DFT results

Task: estimate the r2SCAN result for Zr2Ru3In2 [I4/mmm].
Answer: E<sub>compound</sub> − E<sub>competing</sub> phases 95 meV per atom and total DOS at the Fermi energy 0.17 per eV per atom

Task: estimate the r2SCAN+rVV10 result for CsLa<sub>2</sub>Y<sub>2</sub>Te<sub>5</sub> [R-3m, #166].
Answer: E<sub>compound</sub> − E<sub>competing</sub> phases 6 meV per atom and total DOS at the Fermi energy 0.48 per eV per atom

Task: estimate the r2SCAN result for CsPd14AgBS2 [P1].
Answer: E<sub>compound</sub> − E<sub>competing</sub> phases 66 meV per atom, cohesive energy per atom 4.08 eV per atom and total DOS at the Fermi energy 0.72 per eV per atom

Q: What does r2SCAN+rVV10 give for MnSnTe2 [R-3m]?
A: The E<sub>compound</sub> − E<sub>competing</sub> phases is 54 meV per atom and the total DOS at the Fermi energy is 0.04 per eV per atom.

Task: estimate the HSE06 result for Mg<sub>11</sub>Ga<sub>18</sub>S<sub>36</sub> [P1, #1].
Answer: E<sub>compound</sub> − E<sub>competing</sub> phases 39 meV per atom

Q: What does r2SCAN give for Sr<sub>3</sub>Pr<sub>4</sub>O<sub>9</sub> [P-3m1, #164]?
A: The E<sub>compound</sub> − E<sub>competing</sub> phases is 20 meV per atom.

Task: estimate the r2SCAN+D4 result for Bi2OS2 [P4/nmm].
Answer: E<sub>compound</sub> − E<sub>competing</sub> phases -6 meV per atom

Q: What does r2SCAN give for W2MoGeSi5 [Cmmm] (remark: with spin-orbit coupling)?
A: The E<sub>compound</sub> − E<sub>competing</sub> phases is 33 meV per atom.

Task: estimate the r2SCAN result for WMo<sub>35</sub>N<sub>19</sub> [Cm, #8].
Answer: E<sub>compound</sub> − E<sub>competing</sub> phases 23 meV per atom and total DOS at the Fermi energy 0.45 per eV per atom

Task: estimate the r2SCAN result for NdPaO<sub>4</sub> [P4/mmm, #123].
Answer: E<sub>compound</sub> − E<sub>competing</sub> phases 28 meV per atom